First-principles data

crystal & space group & system & theory & remark & ΔEf [eV] \\
\hline
kyanite (Al2SiO5) & - & neutral vacant O site (VO) (site 9 of 10), 32-atom simulation cell, with respect to the elemental phases & r2SCAN & doubtful & 6.66 \\
RhCu5Al6 & Pmmm, orthorhombic & neutral Rh antisite on the Cu site (RhCu) (next to 8 Al and 6 Cu), 24-atom simulation cell, with respect to the elemental phases & PBEsol & - & -2.03 \\
Ta2NbWAl12 & Pmmm & neutral Al vacancy (site 2 of 6), 32-atom cell, from the pure elements & PBE & doubtful: it includes the strain energy of another functional's geometry & 1.41 \\
AgTa2Sb3 & P-4m2, tetragonal & neutral vacant Ag site (VAg), 24-atom simulation cell, with respect to the elemental phases & r2SCAN & - & 0.27 \\
NaCu2 & Fd-3m & neutral Na vacancy, 48-atom cell, Cu-rich & PET-MAD-S 1.6 (machine-learned potential) & - & 1.38 \\
SrAl4O7 & C2/c, monoclinic & neutral Sr self-interstitial (Sr_i), 24-atom simulation cell, with respect to the elemental phases & PBEsol & - & 2.03 \\
TaTi3Si4 & Pmmm, orthorhombic & neutral Ti antisite on the Si site (TiSi) (site 1 of 2), 32-atom simulation cell, with respect to the elemental phases & PBEsol & - & 0.61 \\
HfZrO4 & Pmmn, orthorhombic & neutral vacant O site (VO) (site 3 of 4), 48-atom simulation cell, with respect to the elemental phases & MACE-MPA-0+D3(BJ) (machine-learned potential) & - & 4.17 \\
GaAl4As5 & Imm2, orthorhombic & neutral Al self-interstitial (Al_i), 30-atom simulation cell, with respect to the elemental phases & PBE+D4 & doubtful: it includes the strain energy of another functional's geometry & 3.25 \\
SrCuP & P6_3/mmc, hexagonal & neutral vacant Cu site (VCu), 24-atom simulation cell, with respect to the elemental phases & MACE-MPA-0 (machine-learned potential) & - & 0.50 \\
Pb2ZrTiO6 & P4mm, tetragonal & neutral vacant O site (VO) (next to 1 Zr), 30-atom simulation cell, with respect to the elemental phases & MACE-MPA-0 (machine-learned potential) & - & 4.94 \\
InAlO3 & R3m, rhombohedral & neutral In self-interstitial (In_i), 35-atom simulation cell, with respect to the elemental phases & r2SCAN & doubtful: it includes the strain energy of another functional's geometry & 5.07 \\